Calculated properties

## Fr2Na3Cl5 (space group C2/m, #12)
r2SCAN results
highest zone-centre vibration of the computed cell: 198.1 cm⁻¹

## Mg6Ir2Rh (space group P-3m1)
HSE06 results
density of states within about 0.2 eV of the Fermi level: 0.278 states/eV per atom

## NaCuHgGeSSe3 (space group P1, #1), on the lattice of NaCuHgSnSSe3
HSE06 results
theoretical smallest direct gap: 0.874 eV

## Ta3W2Mo (space group P2/m, #10)
RPA@r²SCAN results
formation energy: 0.0 eV per atom

## Mg3Ga (space group Pm-3m, #221)
r2SCAN results
volume: 20 Å³ per atom

## Ta8Ge3C (space group P422)
PBEsol results
formation energy: -0.2 eV per atom

## Zn2InGa3O8 (space group R-3m, #166)
r²SCAN+D3(BJ)-ATM results
static dielectric constant: 11

## CsSrH2F (space group P4/mmm, #123), +2% biaxial strain in the (001) plane
r2SCAN results
volume: 23 Å³ per atom

## Sc4In3N7 (space group Immm, #71)
PET-OMat-S+D3(BJ) (machine-learned potential) results
remark: without LO-TO splitting
highest zone-center phonon: 630 cm⁻¹

## Mg2SeCl2 (space group P-3m1, #164)
r²SCAN+D3(BJ) results
theoretical band gap: 3.7 eV

## HgZn2CdSSe3 (space group Cm, #8), +1.5% biaxial strain in the (001) plane
r2SCAN results
energy relative to the unstrained cell: 2.596 meV/atom
mean in-plane stress, positive in tension: 1.105 GPa

## Zr2CSn (space group R-3m, #166)
vdW-DF2 results
lowest optical phonon at the zone centre (negative if imaginary): 73.71 cm⁻¹